Computed values

| crystal | case | theory | remark | ΔE_B^initial(Hf 4f) vs. the same atom without the defect [eV] | Hf 4f ΔBE, final-state part (with defect minus without, same atom) [eV] |
|---|---|---|---|---|---|
| amorphous HfO2 on amorphous SiO2 | Hf atom (bonded to 6 O at 2.06 to 2.29 Å; 0.0 Å from the defect's centre; 2.0 Å into the amorphous HfO2 from the interface) at a regular Hf atom (as a self-trapping site) (charge -1; spin moment 1 μB; 2.0 Å into the amorphous HfO2 from the interface) in a stack | PBEsol ΔSCF on HSE06 geometries | atoms' shifts narrowly missed their lab check; one small model of the interface; includes a wider rearrangement of the stack; the frozen core made Hf's shifts 21% too large in test molecules | -0.39 | -0.51 |